Computed values

At the r2SCAN+rVV10 level, the point defect Re_W in 2H-S₂W (remark: this charge state isn't settled) shows a Bader charge of the Re atom (defect charge +1) of 1.04 e and a Bader charge of the Re atom (defect charge -1) of 0.95 e.
According to r²SCAN, the point defect Re_Ga in GaN has a Bader charge of the Re atom (defect charge +4) of 2.37 e, a Bader charge of the Re atom (defect charge +3) of 2.17 e, a Bader charge of the Re atom (defect charge +2) of 1.97 e, a Bader charge of the Re atom (defect charge +1) of 1.67 e and a Bader charge of the Re atom (defect charge 0) of 1.34 e.
At the r²SCAN level, the point defect Re_Ge in zinc-blende Ge₀.₅Si₀.₅ shows a Bader charge of the Re atom (defect charge -1) of -1.26 e.
At the r²SCAN level, the point defect Re_Si in low quartz (O₂Si) shows a Bader charge of the Re atom (defect charge +2) of 2.80 e, a Bader charge of the Re atom (defect charge +1) of 2.54 e, a Bader charge of the Re atom (defect charge 0) of 2.10 e, a Bader charge of the Re atom (defect charge -1) of 1.68 e and a Bader charge of the Re atom (defect charge -2) of 1.75 e.